At the r²SCAN level, NiSi4 (#166) (NSP calculation) shows a ΔEf of -0.1 eV per atom.
At the GGA-PBEsol level, Ba2ZnAlGe2 (#156) shows a mass density of 5.23 g/cc and a density of states at the Fermi level of 0.58 per eV per atom.